We ran DFT (PBE) on tungsten iron carbide (W2Fe21C6) in Fm-3m and found that its maximum spin magnetic moment on a single atom is 2.500 μ_B.
We ran MACE-MPA-0 (machine-learned potential) on W2Mo2Ge3Si5 in Pm (+2% uniaxial strain along [010]) and found that its volume is 14 A^3/atom.
We ran DFT (PBE) on intermetallic Fe3CoPt4 in C2/m (uniaxial strain ∥ [001]: +0.5%) and found that its d_max from Pt to its first coordination shell is 2.724 Å and its average transverse strain is -0.140 %.
We ran DFT-LDA on Sn4S5Se3 in P3m1 (-1.5% biaxial strain parallel to (0001)) and found that its volume is 22 A^3/atom.
We ran optB88-vdW on intermetallic Au2Ag3In5Sn2 in Cm (remark: doubtful: it includes the strain energy of another functional's geometry) and found that its formation enthalpy is 0.1 eV per atom.
We ran DFT (PBE) on diaspore-type HScO2 (remark: doubtful) and found that its average electron effective mass is 2.15 m₀.
We ran Stillinger-Weber (force field) on zinc mercury telluride (Zn3HgTe4) in P63mc and found that its incompressibility is 51 GPa.
Experiment gives Mo3Si (Pm-3n) a = 4.888 Å (A15) and a density of 8.9 g/cm³ (A15). We ran r2SCAN meta-GGA on A15 Mo3Si in Pm-3n and found that its a-axis lattice constant is 4.891 Å, its density is 8.967 g/cm3 and its mean NN distance is 2.518 Å.
When LiHNb2O6 in R3 is calculated with DFT (PBE) (remark: doubtful: it includes the strain energy of another functional's geometry), the formation enthalpy is -2.2 eV per atom.
When KIn2CP in P4mm (-2.25% biaxial strain parallel to (110)) is calculated with DFT-LDA (remark: doubtful: it relaxed to a cell whose proportions differ from the given one's by over 8%), the electronic DOS in a window of about ±0.2 eV centered on the Fermi energy is 0.233 states/eV per atom, the strain-induced change in total energy is 6.782 meV per atom and the avg. in-plane stress (+ = tension) is -2.092 GPa.
We ran PET-OMat-S (machine-learned potential) on vanadium chromium silicide (VCr3Si4) in R3 and found that its incompressibility is 178 GPa.
In the lab, Sn3N4 (γ, spinel, Fd-3m) shows a bulk modulus of 149 GPa (equation of state). When beta-Sn3N4 is calculated with PET-OMat-S+D3(BJ) (machine-learned potential), the incompressibility is 113 GPa.
We ran DFT (PBEsol) on CuCo2InO4 in C2/m (-1% biaxial strain in the (001) plane) and found that its electronic DOS in a window of about ±0.2 eV centered on the Fermi energy is 0.382 states/eV per atom, its strain-induced change in total energy is 1.885 meV per atom and its avg. in-plane stress (+ = tension) is -2.869 GPa.
When calcium ruthenium oxide (CaRuO3) in Cmcm is calculated with r2SCAN meta-GGA, the formation enthalpy is -2.0 eV per atom.
We ran DFT (PBE) on gallium aluminum arsenide (Ga3AlAs4) in P-4m2 (+2% equibiaxial strain in (001), other strain components zero) (remark: without LO-TO splitting) and found that its maximum zone-center phonon frequency (no LO-TO splitting) is 349 cm^-1.
When cesium silver yttrium chloride (Cs2AgYCl6) in Fm-3m (-1% biaxial strain parallel to (001)) is calculated with DFT-LDA, the calculated electronic band gap is 3.5 eV.
When intermetallic Au5Ag2 in R-3m is calculated with r2SCAN+rVV10, the electronic DOS in a window of about ±0.2 eV centered on the Fermi energy is 0.271 states/eV per atom.
We ran PBE+D3(BJ) on TaMoS2Se2 in P-6m2 (+2.4% equibiaxial strain in (0001), other strain components zero) and found that its electronic DOS in a window of about ±0.2 eV centered on the Fermi energy is 0.454 states/eV per atom, its strain-induced change in total energy is 16.19 meV per atom and its avg. in-plane stress (+ = tension) is 5.345 GPa.
We ran DFT (PBE) on B2AlP2As in P3m1 (+2.4% uniaxial strain along [0001]) (remark: without LO-TO splitting) and found that its maximum zone-center phonon frequency (no LO-TO splitting) is 709 cm^-1.
We ran PBE0 on Pb2SnTiO6 in Amm2 and found that its calculated electronic band gap is 3.6 eV.
We ran PET-MAD-S 1.6+D3(BJ) (machine-learned potential) on TiSn3S7Se in P3m1 and found that its volume is 22 A^3/atom.
When 2H-AuAlO2 in P63/mmc is calculated with PET-OMAD-S (machine-learned potential), the volume is 11 A^3/atom.
When Sc2InAlN4 in I-4m2 (+1.6% biaxial strain in the (100) plane) is calculated with DFT (PBEsol), the volume is 11 A^3/atom.
We ran DFT (PBEsol) on a 2D slab of VOCl and found that its electronic DOS in a window of about ±0.2 eV centered on the Fermi energy is 0.810 states/eV per atom, its spin polarization near the Fermi level is 99.98 % and its maximum spin magnetic moment on a single atom is 1.797 μ_B.
We ran PET-OMat-S (machine-learned potential) on B2 CoFe in Pm-3m (-3.6% biaxial strain in the (001) plane, other dimensions held) and found that its strain-induced change in total energy is 25.65 meV per atom and its avg. in-plane stress (+ = tension) is -7.676 GPa.
We ran SCAN on intermetallic WMo3 in P2/m (uniaxial strain ∥ [100]: +4.5%) and found that its electronic DOS in a window of about ±0.2 eV centered on the Fermi energy is 0.520 states/eV per atom and its average Fermi velocity is 7.476 10⁵ m/s.
When SnGe2SiO8 in Imm2 is calculated with r2SCAN meta-GGA, the volume is 10 A^3/atom.
When Ga3Al2AsSb4 in Cm (-3% equibiaxial strain in (001), other strain components zero) is calculated with rev-vdW-DF2, the calculated electronic band gap is 0.5 eV.
When hexagonal Na3Sb (-1.5% biaxial strain parallel to (0001)) is calculated with r2SCAN meta-GGA, the harmonic mean of the directional hole effective masses is 0.357 m₀, the strain-induced change in total energy is 2.594 meV per atom and the avg. in-plane stress (+ = tension) is -0.985 GPa.
When Al3PAs2 in Imm2 (at 3 GPa) is calculated with DFT (PBEsol), the volume is 21 A^3/atom.
When Y5Pb3 in P63/mcm (+2% biaxial strain in the (10-10) plane) is calculated with r2SCAN meta-GGA, the electronic DOS in a window of about ±0.4 eV centered on the Fermi energy is 0.581 states/eV per atom, the strain-induced change in total energy is 8.886 meV per atom and the avg. in-plane stress (+ = tension) is 2.379 GPa.
When MgS in F-43m is calculated with HSE06 hybrid DFT, the calculated electronic band gap is 4.6 eV.